a regular Ga-O bond near the interface of Al2SiO5 on GaN(0001) (0.1 Å into the amorphous Al2SiO5 from interface 1, the Ga face, (0001), of GaN against Al2SiO5, total charge 0, reaction: Ga-O + H2 → Ga-H + H-O) was studied in r²SCAN+rVV10 (remark: one path at one site in one model; not checked against measurements), where its activation barrier in the forward direction equals 1.22 eV.
oxygen vacancy (V_O) close to the interface between amorphous Al2O3 and amorphous SiO2 (2.6 Å into the amorphous Al2O3 from interface 1, total charge +2, reaction: H in the O vacancy + H on a nearby anion → the vacancy + H2) was studied in HSE06 (remark: one path at one site in one model; the H2 is bound to the site; not checked against measurements), where its activation barrier in the forward direction equals 0.39 eV, its E_TS − E_FS equals 0.08 eV and its total-energy change from initial to final state equals 0.31 eV.
Within HISS, a silicon dangling bond with three carbon back bonds near the interface between SiO2 and the polar surfaces of 4H-SiC (0.8 Å into the 4H-SiC from interface 1, the Si face, (0001), of 4H-SiC against SiO2, total charge 0, reaction: Si-F + H2O → Si-OH + HF) (remark: one path at one site in one model; the bonds that change differ from those named; not checked against measurements) is found to have an activation barrier in the forward direction of 2.83 eV, an E_TS − E_FS of 2.40 eV and a total-energy change from initial to final state of 0.43 eV.
Within HISS, an As dangling-bond centre with one As, one Ga and one In neighbour near the interface of Al2O3 and As-terminated In0.5Ga0.5As(001) (1.3 Å into the In0.5Ga0.5As from interface 1, the upper As-terminated (001) face of In0.5Ga0.5As against Al2O3, total charge 0, reaction: among the atoms of As-H + HCl, a step that breaks As-H and As-H and forms H-H) (remark: one path at one site in one model; a more direct path may be much lower; a lower spin state wasn't relaxed; not checked against measurements) is found to have an activation barrier in the forward direction of 2.03 eV and an E_TS − E_FS of 0.97 eV.
Within HISS, a Si dangling bond (backed by three Si, a centre of the Pb family) near the interface of SiO2 on (001)-oriented Si (structure model 3) (0.9 Å into the Si from interface 1, total charge 0, reaction: Si-H + H2O → Si-OH + H2) (remark: one path at one site in one model; the reactants have a lower arrangement; not checked against measurements) is found to have an activation barrier in the forward direction of 1.47 eV and a total-energy change from initial to final state of -0.47 eV.
Within RPBE, V_O near the HfO2/GaAs(001) interface (Ga-terminated GaAs) (0.1 Å into the GaAs from interface 1, the upper cation-terminated (001) face of GaAs against HfO2, total charge 0, reaction: the O vacancy + H2 → 2 H on its cations) (remark: one path at one site in one model; not checked against measurements) is found to have an activation barrier in the forward direction of 1.50 eV.
O vacancy close to the Ge(001)/SiO2 interface (0.5 Å into the amorphous SiO2 from interface 1, total charge 0, reaction: Si-Ge + H2O → Si-OH + H-Ge) was studied in HSE06 (remark: one path at one site in one model; may include a change elsewhere in the stack; more than one step, with one saddle converged; not checked against measurements), where its activation barrier in the forward direction equals 1.11 eV and its E_TS − E_FS equals 1.39 eV.
nitrogen vacancy near the Al2O3/Al0.25Ga0.75N(0001) interface (0.9 Å into the Al0.25Ga0.75N from interface 2, the N face, (000-1), of Al0.25Ga0.75N against Al2O3, total charge +2, reaction: H in the N vacancy → the vacancy + H on a nearby anion) was studied in HSE06 (remark: one path at one site in one model; not checked against measurements), where its activation barrier in the forward direction equals 1.95 eV.
an As dangling bond (backed by two Ga and one As) near the interface of Al2O3 on As-terminated GaAs(001) (1.2 Å into the GaAs from interface 1, the upper As-terminated (001) face of GaAs against Al2O3, total charge 0, reaction: As• + HF → As-F + H) was studied in HSE06 (remark: one path at one site in one model; the dangling bond's spin starts on another atom; the released atom ends up bonded, not free; an end point may not be fully relaxed; more than one step, with one saddle converged; the path dips below its start; not checked against measurements), where its activation barrier in the forward direction equals 2.10 eV.
an O vacancy near the interface of SiO2 on the polar faces of Al0.25Ga0.75N (5.9 Å into the amorphous SiO2 from interface 1, the metal face, (0001), of Al0.25Ga0.75N against SiO2, total charge 0, reaction: among the atoms of Si-Si + H2, a step that breaks H-H and forms Si-H and Si-H) was studied in HISS (remark: one path at one site in one model; a more direct path may be much lower; may include a change elsewhere in the stack; the reactants have a lower arrangement; not checked against measurements), where its activation barrier in the forward direction equals 1.59 eV.
a Ge dangling bond with mixed back-bonding (two Si, one Ge) near SiO2-covered relaxed Si0.5Ge0.5(001) (1.4 Å into the Si0.5Ge0.5 from interface 1, total charge +1, reaction: Ge-H + H in a bond of the channel → bare Ge + H2) was studied in r2SCAN (remark: one path at one site in one model; the same calculation in HSE06 missed its lab check), where its activation barrier in the forward direction equals 0.75 eV, its E_TS − E_FS equals 0.85 eV and its total-energy change from initial to final state equals -0.10 eV.
Within RPBE, the nitrogen dangling bond with two N–Si back bonds near the interface between SiO2 and Si3N4 (2.8 Å into the amorphous Si3N4 from interface 2, total charge 0, reaction: N-H → bare N + H on a nearby anion) (remark: one path at one site in one model; no saddle lies above both ends; not checked against measurements) is found to have an activation barrier in the forward direction of 1.30 eV and an E_TS − E_FS of 0.00 eV.
Within HISS, oxygen vacancy (V_O) close to the interface between amorphous La2O3 and amorphous HfO2 (0.5 Å into the amorphous HfO2 from interface 1, total charge +1, reaction: H in the O vacancy → the vacancy + H on a nearby anion) (remark: one path at one site in one model; a doubtful saddle; no saddle lies above both ends; not checked against measurements) is found to have an activation barrier in the forward direction of 2.80 eV and an E_TS − E_FS of 0.00 eV.
a Ge dangling bond (backed by two Ge and one Si) near the interface of SiO2 on relaxed Si0.25Ge0.75(001) (0.5 Å into the Si0.25Ge0.75 from interface 2, total charge 0, reaction: Ge-H + HF → Ge-F + H2) was studied in r²SCAN+rVV10 (remark: one path at one site in one model; not checked against measurements), where its activation barrier in the forward direction equals 1.58 eV.
Within HISS, an unbroken Ge-O bond near the Al2O3-on-Ge(001) interface (0.1 Å into the amorphous Al2O3 from interface 1, the upper (001) face of Ge against Al2O3, total charge 0, reaction: Ge-O + H2 → Ge-H + H-O) (remark: one path at one site in one model; not checked against measurements) is found to have an activation barrier in the forward direction of 0.56 eV, an E_TS − E_FS of 0.71 eV and a total-energy change from initial to final state of -0.16 eV.
a Si DB backed by three O atoms near the Si0.75Ge0.25(110)/SiO2 interface, Si0.75Ge0.25 strained to Si (4.3 Å into the amorphous SiO2 from interface 2, total charge 0, reaction: Si-H + HCl → Si-Cl + H2) was studied in r2SCAN (remark: one path at one site in one model; the reactants have a lower arrangement; not checked against measurements), where its activation barrier in the forward direction equals 0.99 eV and its total-energy change from initial to final state equals -1.52 eV.
Within r2SCAN, an N vacancy close to the Si3N4/Al0.25Ga0.75N interface for the two polar orientations of Al0.25Ga0.75N (5.0 Å into the amorphous Si3N4 from interface 1, the metal face, (0001), of Al0.25Ga0.75N against Si3N4, total charge +1, reaction: among the atoms of the N vacancy + H2, a step that breaks Si-N, Si-N and H-H and forms H-Si, N-Si, Si-H, Si-H and Si-N) (remark: one path at one site in one model; a more direct path may be much lower; the top is that of the reactants' approach, before the bond breaks; not checked against measurements) is found to have an activation barrier in the forward direction of 0.53 eV and an E_TS − E_FS of 3.48 eV.
an N-vacancy defect near the interface of pseudomorphically strained Al0.25Ga0.75N on GaN(0001) (1.6 Å into the GaN from interface 1, the Ga face, (0001), of GaN against Al0.25Ga0.75N, total charge +2, reaction: H in the N vacancy → the vacancy + H on a nearby anion) was studied in HISS (remark: one path at one site in one model; an end point may not be fully relaxed; not checked against measurements), where its activation barrier in the forward direction equals 2.61 eV, its E_TS − E_FS equals 1.08 eV and its total-energy change from initial to final state equals 1.54 eV.
a V_O defect in the vicinity of the interface between HfO2/SiO2 and Si0.75Ge0.25(001) coherently strained to Si (2.6 Å into the amorphous SiO2 from interface 1, the upper (001) face of Si0.75Ge0.25 against SiO2, total charge 0, reaction: among the atoms of Si-Si + H2O, a step that breaks Si-H and O-H and forms Si-H and O-H) was studied in r2SCAN (remark: one path at one site in one model; a more direct path may be much lower; not checked against measurements), where its activation barrier in the forward direction equals 3.04 eV and its E_TS − E_FS equals 3.04 eV.
V_O defect in the interface region of a-HfO2 on a-SiO2, interface model 2 (1.2 Å into the amorphous SiO2 from interface 1, total charge 0, reaction: Si-Si + H2 → Si-H + H-Si) was studied in HSE06 (remark: one path at one site in one model; an end point may not be fully relaxed; may include a change elsewhere in the stack; not checked against measurements), where its activation barrier in the forward direction equals 2.51 eV.
a Si dangling bond (backed by two Si and one O) near the interface of Al2O3 on Si(001) (0.6 Å into the Si from interface 1, the upper (001) face of Si against Al2O3, total charge 0, reaction: among the atoms of Si-H + HCl, a step that breaks Si-H and O-H and forms Si-Cl, Al-O and H-H) was studied in r²SCAN+rVV10 (remark: one path at one site in one model; a more direct path may be much lower; not checked against measurements), where its activation barrier in the forward direction equals 1.07 eV.
a near-interface N dangling bond back-bonded to three Ga for SiO2 on polar GaN faces (0.9 Å into the GaN from interface 2, the N face, (000-1), of GaN against SiO2, total charge 0, reaction: N-H + H′2 → N-H′ + HH′) was studied in HISS (remark: one path at one site in one model; an end point may not be fully relaxed; not checked against measurements), where its activation barrier in the forward direction equals 2.59 eV, its E_TS − E_FS equals 2.59 eV and its total-energy change from initial to final state equals 0.00 eV.
Within HSE06, an O vacancy near the interface of orthorhombic Hf0.5Zr0.5O2(100) on amorphous Al2O3 (2.3 Å into the amorphous Al2O3 from interface 1, total charge +1, reaction: H in the O vacancy → the vacancy + H on a nearby anion) (remark: one path at one site in one model; not checked against measurements) is found to have an activation barrier in the forward direction of 3.37 eV.
a missing O atom near the interface of noncrystalline SiO2 with the β-Ga2O3(-201) surface (2.9 Å into the β-Ga2O3 from interface 1, total charge +2, reaction: H in the O vacancy + H on a nearby anion → the vacancy + H2) was studied in HISS (remark: one path at one site in one model; not checked against measurements), where its activation barrier in the forward direction equals 0.66 eV, its E_TS − E_FS equals 0.46 eV and its total-energy change from initial to final state equals 0.21 eV.